Simulation summary

At the rev-vdW-DF2 level, a neutral Ge vacancy in a sheet of GeSb2S4 (28-atom cell) (remark: doubtful) shows an EA of 5.79 eV.
At the PBEsol level, a neutral arsenic-site vacancy in tetragonal NaZnAs [P4/nmm] (24-atom host supercell) (remark: doubtful) shows a net spin magnetic moment per cell of 0.094 μB and a highest spin moment of any atom of 0.005 μB.
At the PBE level, a phosphorus-on-carbon substitution in tetragonal ZrNbCN [P4/mmm] ((001) biaxial strain ε<sub>∥</sub> = +3.6% (ordered-cell indexing), 1 of 8 sublattice sites) shows a mean density of states in a window of roughly ±0.4 eV centred on E<sub>F</sub> of 0.374 states/eV per atom.
According to PET-MAD-S 1.6 (machine-learned potential), NaCl-type thallium monobromide has a formation energy per atom of -1.08 eV atom⁻¹. As measured, TlBr (Pm-3m) has a formation enthalpy of -41.9 kcal/mol (298 K).
At the PBE level, a carbon-on-nitrogen substitution (next to 6 Ti) in tetragonal ordered Hf<sub>0.25</sub>Ti<sub>0.75</sub>N [P4/mmm] (with 25% carbon) shows a mean density of states in a window of roughly ±0.4 eV centred on E<sub>F</sub> of 0.345 states/eV per atom.
According to PBEsol, a neutral oxygen-site vacancy (3-fold site) in monoclinic lithium metaborate (supercell size: 32 atoms, reference: pure elements) has an E<sub>form</sub> of 6.08 eV.
At the PBE level, a (100) slab of tetragonal SrCoNiAs<sub>2</sub> [I-4m2] (thickness t = 8.1 Å) shows an average distance from each atom to its closest neighbor of 2.470 Å, a z<sub>max</sub> − z<sub>min</sub> of the slab's atomic positions of 6.681 Å and a minimum interatomic distance of 2.252 Å.
According to vdW-DF-cx, a (111) slab of cubic titanium (Ti) [Fm-3m] (thickness t = 14.2 Å) has a mean density of states in a window of roughly ±0.2 eV centred on E<sub>F</sub> of 1.891 states/eV per atom.
At the PBEsol level, a nitrogen-on-oxygen substitution (next to 2 Cr and 1 Mn) in monoclinic CrMnO<sub>4</sub> [P2<sub>1</sub>/m] (with 12.5% nitrogen) shows a net spin magnetic moment per cell of 9 μB and a highest spin moment of any atom of 2.722 μB.
According to PBEsol, monoclinic YSc<sub>3</sub>In<sub>2</sub>N<sub>6</sub> [C2/m] has an electron effective mass m* of 0.30 m₀.
According to PBEsol, orthorhombic Fe<sub>2</sub>CoNi [Pmmm] has a formation energy per atom of 0.01 eV atom⁻¹.
According to GW (G₀W₀@PBE), rhombohedral ordered In<sub>0.5</sub>Al<sub>1.5</sub>O<sub>3</sub> [R3] has a computed E<sub>gap</sub> of 5.85 eV.